Computed values

- NiPd3Ga (C2/m): r2SCAN meta-GGA volume 13.9 A^3/atom
- SrAu5 (P6/mmm): r2SCAN meta-GGA wavelength of the reflectance dip 660 nm, R at the reflectance dip 61 %
- ferrous titanate (P1): r2SCAN+U me* 6.10 m₀
- AgGa2Sn (C2/c): r2SCAN meta-GGA heat of formation 0.12 eV/atom
- C16H14CaN2O4 (C2/c): r2SCAN+rVV10 Pugh ratio (K/G) 2.90, longitudinal sound velocity 4.05 km/s, transverse speed of sound 1.97 km/s, Debye velocity 2.21 km/s, ΘD 310 K, theoretical minimum κL 0.99 W/m·K
- CsNiHfS3 (P-1): HSE06 hybrid DFT computed band-gap energy 1.55 eV
- Ag6SnSb (Pmm2): r2SCAN meta-GGA ε2^inter(3 eV) 13, ε2^inter(5 eV) 4.4
- In4P6N12S (Cm): r2SCAN meta-GGA mean In Bader volume 20.6 Å³, mean P Bader volume 3.5 Å³, mean N Bader volume 15.2 Å³, mean S Bader volume 25.1 Å³